Simulation summary

r2SCAN meta-GGA run on Hf5Al3N [P6_3/mcm, #193] finished: net magnetic moment = 0.0 μB/atom